Relaxed structures from a DFT study of P on N's site next to S on N's site in GaN (P63mc)

They can include metastable forms, forms that only their symmetry keeps from distorting, and reference structures, such as a clean host or a free molecule. Many lattices were held, and may come from another functional. Learned potentials proposed many of the starting structures, and made any amorphous part.

A supercell with the defect (36 Ga, 34 N, 1 P and 1 S atoms, charge +1), relaxed in r2SCAN:
72
Lattice="-7.9599 2.7574 5.1846 7.9599 -2.7574 5.1846 4.7759 8.2721 5.1846" pbc="T T T"
N 0.011 1.828 1.967
Ga -1.583 0.914 2.587
Ga 1.602 0.909 2.6
N 6.39 -1.807 4.54
N -1.594 1.03 4.542
N 1.648 0.974 4.548
N -3.179 3.674 4.544
N 0.003 3.666 4.54
N 3.156 3.674 4.537
N 4.794 0.931 4.555
Ga 1.576 4.575 5.143
Ga 4.721 4.578 5.128
Ga 3.172 7.376 5.055
Ga 4.835 -0.899 5.206
Ga 6.375 1.838 5.2
Ga -3.201 1.871 5.196
Ga 0.045 1.86 5.185
Ga 3.223 1.867 5.198
Ga -1.575 4.544 5.2
N 3.176 7.4 6.991
N 0.012 1.843 7.13
N 3.197 1.839 7.14
N 6.37 1.833 7.141
N -3.182 1.852 7.137
N -4.771 4.581 7.139
N 1.594 4.567 7.094
N 4.76 4.557 7.061
N -0.04 7.374 7.077
N 6.404 7.379 7.053
N 4.791 -0.918 7.15
N -1.579 4.585 7.15
N 7.909 4.618 7.198
Ga 1.593 6.446 7.431
Ga 4.774 6.442 7.488
Ga 1.602 0.948 7.786
Ga 4.779 0.918 7.783
Ga 7.937 0.902 7.795
Ga -1.588 0.988 7.812
Ga -3.178 3.684 7.793
Ga 0.009 3.673 7.781
Ga 3.187 3.673 7.769
Ga 6.321 3.66 7.797
Ga 9.513 3.67 7.778
Ga -4.785 6.399 7.805
Ga -1.574 6.416 7.786
Ga 7.959 6.477 7.792
Ga 0.028 9.186 7.785
N 1.575 0.937 9.719
N -0.02 3.638 9.734
N 3.17 3.563 9.726
N 6.373 3.598 9.733
N 9.519 3.669 9.724
N -1.646 6.425 9.726
S 1.537 6.443 9.698
P 4.823 6.414 9.695
N 8.06 6.458 9.727
N -3.18 9.184 9.705
N -0.011 9.224 9.728
Ga 7.912 4.618 10.313
Ga -1.603 10.152 10.306
Ga -0.003 1.813 10.392
Ga 3.184 1.756 10.38
Ga 1.597 4.331 10.465
Ga 4.761 4.357 10.468
Ga -0.268 7.491 10.484
Ga 6.593 7.467 10.457
Ga 3.234 7.616 10.572
N 4.769 4.547 12.386
N 1.586 4.57 12.361
N 6.41 7.376 12.381
N 3.163 7.392 12.45
Ga 4.801 6.421 12.936

A supercell with the defect (36 Ga, 34 N, 1 P and 1 S atoms, charge +1), relaxed in HSE06:
72
Lattice="-7.9599 2.7574 5.1846 7.9599 -2.7574 5.1846 4.7759 8.2721 5.1846" pbc="T T T"
N 0.01 1.828 1.967
Ga -1.583 0.914 2.587
Ga 1.601 0.909 2.599
N 6.389 -1.807 4.541
N -1.594 1.029 4.545
N 1.648 0.974 4.549
N -3.179 3.673 4.545
N 0.003 3.666 4.54
N 3.157 3.673 4.537
N 4.795 0.931 4.556
Ga 1.577 4.574 5.14
Ga 4.721 4.577 5.127
Ga 3.172 7.378 5.054
Ga 4.834 -0.9 5.205
Ga 6.375 1.838 5.199
Ga -3.201 1.871 5.196
Ga 0.045 1.862 5.185
Ga 3.222 1.867 5.198
Ga -1.574 4.544 5.198
N 3.175 7.399 6.99
N 0.012 1.843 7.132
N 3.196 1.839 7.141
N 6.37 1.833 7.142
N -3.182 1.852 7.139
N -4.771 4.58 7.14
N 1.594 4.569 7.093
N 4.76 4.557 7.061
N -0.038 7.373 7.078
N 6.403 7.379 7.053
N 4.791 -0.919 7.151
N -1.579 4.585 7.15
N 7.908 4.618 7.196
Ga 1.593 6.446 7.424
Ga 4.773 6.442 7.481
Ga 1.602 0.947 7.787
Ga 4.779 0.918 7.782
Ga 7.936 0.902 7.794
Ga -1.588 0.989 7.813
Ga -3.177 3.684 7.793
Ga 0.01 3.674 7.78
Ga 3.187 3.674 7.769
Ga 6.32 3.66 7.797
Ga 9.513 3.67 7.778
Ga -4.784 6.398 7.806
Ga -1.574 6.416 7.786
Ga 7.958 6.477 7.792
Ga 0.028 9.186 7.785
N 1.576 0.936 9.72
N -0.018 3.639 9.736
N 3.17 3.562 9.728
N 6.372 3.599 9.734
N 9.52 3.67 9.724
N -1.644 6.427 9.727
S 1.539 6.442 9.698
P 4.822 6.414 9.694
N 8.059 6.459 9.728
N -3.181 9.184 9.706
N -0.011 9.222 9.729
Ga 7.912 4.619 10.313
Ga -1.602 10.152 10.305
Ga -0.004 1.813 10.391
Ga 3.185 1.756 10.379
Ga 1.597 4.328 10.467
Ga 4.761 4.353 10.47
Ga -0.268 7.492 10.484
Ga 6.595 7.469 10.458
Ga 3.233 7.62 10.575
N 4.769 4.547 12.386
N 1.586 4.569 12.361
N 3.163 7.394 12.449
N 6.411 7.376 12.381
Ga 4.801 6.421 12.936

A supercell with the defect (36 Ga, 34 N, 1 P and 1 S atoms, charge +1), relaxed in PBEsol:
72
Lattice="-7.9599 2.7574 5.1846 7.9599 -2.7574 5.1846 4.7759 8.2721 5.1846" pbc="T T T"
N 0.01 1.828 1.968
Ga -1.583 0.914 2.588
Ga 1.601 0.909 2.6
N 6.39 -1.806 4.541
N -1.594 1.032 4.542
N 1.648 0.974 4.548
N -3.179 3.674 4.544
N 0.003 3.666 4.54
N 3.155 3.674 4.537
N 4.794 0.931 4.555
Ga 1.576 4.575 5.142
Ga 4.721 4.578 5.127
Ga 3.171 7.377 5.052
Ga 4.835 -0.899 5.206
Ga 6.375 1.838 5.2
Ga -3.202 1.87 5.197
Ga 0.046 1.86 5.186
Ga 3.222 1.867 5.199
Ga -1.575 4.543 5.2
N 3.176 7.401 6.989
N 0.013 1.843 7.13
N 3.196 1.84 7.141
N 6.37 1.834 7.141
N -3.183 1.852 7.138
N -4.771 4.58 7.139
N -1.579 4.584 7.15
N 1.594 4.567 7.094
N 4.76 4.557 7.06
N -0.039 7.374 7.077
N 6.404 7.379 7.052
N 4.791 -0.918 7.151
N 7.909 4.618 7.197
Ga 1.594 6.447 7.429
Ga 4.773 6.443 7.484
Ga 1.603 0.948 7.787
Ga 4.779 0.918 7.783
Ga 7.936 0.902 7.795
Ga -1.588 0.99 7.813
Ga -3.177 3.684 7.794
Ga 0.01 3.674 7.781
Ga 3.187 3.675 7.77
Ga 6.32 3.661 7.798
Ga 9.512 3.67 7.776
Ga -4.784 6.398 7.806
Ga -1.573 6.416 7.786
Ga 7.958 6.477 7.793
Ga 0.03 9.186 7.786
N 1.575 0.936 9.719
N -0.02 3.639 9.735
N 3.17 3.562 9.725
N 6.372 3.598 9.733
N 9.518 3.67 9.722
N -1.646 6.425 9.726
S 1.54 6.443 9.697
P 4.822 6.412 9.693
N 8.06 6.458 9.728
N -3.181 9.184 9.703
N -0.01 9.223 9.727
Ga 7.911 4.619 10.313
Ga -1.603 10.151 10.305
Ga -0.003 1.813 10.393
Ga 3.184 1.755 10.381
Ga 1.597 4.33 10.466
Ga 4.76 4.353 10.47
Ga -0.268 7.49 10.484
Ga 6.594 7.468 10.458
Ga 3.233 7.62 10.574
N 4.769 4.546 12.386
N 1.586 4.569 12.362
N 6.411 7.376 12.381
N 3.163 7.393 12.452
Ga 4.802 6.422 12.933

A supercell with the defect (36 Ga, 34 N, 1 P and 1 S atoms, charge +1), relaxed in RPBE:
72
Lattice="-7.9599 2.7574 5.1846 7.9599 -2.7574 5.1846 4.7759 8.2721 5.1846" pbc="T T T"
N 0.011 1.828 1.969
Ga -1.582 0.911 2.589
Ga 1.601 0.907 2.601
N 6.39 -1.805 4.541
N -1.594 1.031 4.541
N 1.648 0.973 4.547
N -3.178 3.674 4.543
N 0.002 3.666 4.54
N 3.154 3.674 4.537
N 4.794 0.931 4.556
Ga 3.172 7.376 5.049
Ga 1.575 4.576 5.143
Ga 4.721 4.578 5.125
Ga 4.836 -0.898 5.208
Ga 6.376 1.839 5.201
Ga -3.202 1.87 5.198
Ga 0.046 1.859 5.185
Ga 3.223 1.867 5.2
Ga -1.575 4.542 5.202
N 3.176 7.402 6.99
N 0.012 1.843 7.129
N 3.197 1.84 7.141
N 6.371 1.834 7.141
N -3.183 1.852 7.138
N -4.771 4.58 7.139
N 1.594 4.566 7.096
N 4.761 4.556 7.06
N -0.041 7.375 7.077
N 6.405 7.379 7.052
N 4.792 -0.918 7.152
N -1.579 4.584 7.151
N 7.909 4.618 7.2
Ga 1.594 6.447 7.428
Ga 4.774 6.442 7.485
Ga 1.603 0.949 7.786
Ga 4.78 0.919 7.783
Ga 7.936 0.902 7.795
Ga -1.588 0.991 7.812
Ga -3.178 3.684 7.794
Ga 0.01 3.674 7.782
Ga 3.188 3.677 7.771
Ga 6.319 3.662 7.799
Ga 9.511 3.67 7.775
Ga -4.786 6.398 7.805
Ga -1.572 6.415 7.786
Ga 7.957 6.478 7.794
Ga 0.031 9.185 7.786
N 1.574 0.938 9.718
N -0.021 3.64 9.734
N 3.171 3.564 9.724
N 6.372 3.598 9.734
N 9.517 3.669 9.724
N -1.644 6.423 9.725
S 1.54 6.443 9.696
P 4.822 6.411 9.692
N 8.061 6.458 9.728
N -3.18 9.183 9.702
N -0.008 9.222 9.727
Ga 7.909 4.62 10.312
Ga -1.603 10.151 10.302
Ga -0.003 1.814 10.395
Ga 3.184 1.754 10.381
Ga 1.598 4.332 10.465
Ga 4.76 4.355 10.471
Ga -0.268 7.491 10.486
Ga 6.593 7.466 10.458
Ga 3.235 7.616 10.574
N 4.769 4.547 12.387
N 1.585 4.572 12.361
N 6.41 7.376 12.382
N 3.162 7.391 12.454
Ga 4.802 6.421 12.929
